Calculated properties

Rb3LuNb2O8 (P-3m1), (0001) surface
functional: r²SCAN
ionization potential: 6.39 eV

ZrRu(100) on AlGaN₂(010) [wurtzite (10-10)]
functional: r2SCAN+rVV10
shortest distance across: 2.46 Å
interface dipole: 0.374 eV